Computed values

r²SCAN predicts that Sr2Rh3Ir2B4 (F222) has a net magnetic moment μ of 0.00 μ_B/atom.

HSE predicts that rhombohedral NaTa3Ir3CuSnGeSb2 (R3m, rhombohedral) has a thermal-conductivity-weighted median phonon mean free path at 300 K from HSE06 BTE calculations of 7.2 nm and a 4-phonon scattering normalised by total scattering for heat-transporting modes at 300 K (phonon Boltzmann equation, HSE06 hybrid DFT) of 13.9 %.

r²SCAN gives orthorhombic Ca2CrRe2O12 (Pbcn, orthorhombic) an average volume per atom of 20.4 Å^3/atom.

In experiments on Sr2GaSbO6 (I4/m), the density is 6.22 g/cm³ (tetragonal). HSE gives tetragonal double perovskite Sr2GaSbO6 a theoretical direct band gap of 3.32 eV, a calculated density of 6.32 g/cm3 and an energy above the convex hull of competing phases of 13 meV atom⁻¹.

r2SCANh gives orthorhombic GaTa3N6 (Cmc2_1, orthorhombic) a theoretical bandgap energy of 1.91 eV.

Boltzmann transport at a constant relaxation time (r2SCAN's bands fitted to HSE06's, with spin-orbit coupling) predicts that rhombohedral SrNiO3 (R32, rhombohedral) (temperature: 600, bands: hse06, doping: 19) has a Seebeck coefficient at 600 K and an electron concentration of 10¹⁹ cm⁻³ in the constant relaxation time approximation of -532 μV K⁻¹, a transport effective mass at an electron density of 10¹⁹ cm⁻³ and 600 K of 1.92 m_e, a complexity factor at 600 K under 10¹⁹ cm⁻³ electron doping of 2.1, an n-type PF_max (600 K, τ = 10 fs) of 26.9 μW/(cm K²), an n-type PF_max (best axis, 600 K, τ = 10 fs) of 38.9 μW/(cm K²) and an n-type power factor anisotropy at 600 K (best-axis peak over worst-axis value at the same doping) of 14.0.

r2SCAN, from the Fermi surface predicts that tetragonal Li3Ga3Ge (P-4m2, tetragonal) has a directionally averaged Drude plasma energy of 1.73 eV.

r²SCAN gives a (11-20)-oriented trigonal Li3Ag2F4 surface (P3m1, trigonal) a specific surface energy of 0.59 J m-2.

r²SCAN gives orthorhombic CaVO3 an average volume per atom of 10.7 Å^3/atom.

HSE predicts that tetragonal CuBe2BS4 (I-42m, tetragonal) has a theoretical direct band gap of 3.50 eV.

r2SCAN+rVV10 predicts that orthorhombic Cd2AsI (Pna2_1, orthorhombic) has an elastic shear modulus of 9 GPa and a modulus of elasticity in tension of 25 GPa.

HSEsol predicts that tetragonal CdAlSiAs3 (I-42d, tetragonal) has a ΔEf of -0.31 eV atom⁻¹.

r²SCAN gives Mo3GeSi5 (Fmm2) (spin-orbit: if heavy) a r2SCAN electron-phonon resistivity at 300 K in the lowest-resistivity direction, including any SOC correction of 12.53 μΩ·cm, a resistivity anisotropy ρ_max/ρ_min (r2SCAN, with any spin-orbit correction) of 1.44, a phonon-limited resistivity at 77 K from the Ziman formula (r2SCAN, including any spin-orbit correction) of 1.16 μΩ·cm, a phonon-limited TCR at 300 K (r2SCAN, including any SOC correction) of 0.427 % per K, an electron Drude lifetime τD at T = 300 K from r2SCAN, with spin–orbit correction if any of 62.0 fs and an unscreened free-carrier plasma energy (r2SCAN meta-GGA, any SOC correction included) of 2.25 eV.

r²SCAN predicts that Sr3WO6 (P21/c) has an elastic shear modulus of 54 GPa and a modulus of elasticity in tension of 137 GPa.

r²SCAN gives trigonal Tb2PBr2 (P-3m1, trigonal) a B0 of 23 GPa.

r2SCAN+rVV10 predicts that Li5Ir4H (P63/mmc) has a ΔEf of -0.25 eV atom⁻¹.